Simulation summary

B on Si's site near the interface of nitrided SiO2 on the polar faces of 4H-SiC, nitrided SiO2/4H-SiC interface 1 (Si face, (0001)), 3.7 Å into the 4H-SiC
functional: HISS
remark: one site in one model; the same calculation in HSE06 missed its lab check
transition level above valence band of 4H-SiC (0/-1): 1.45 eV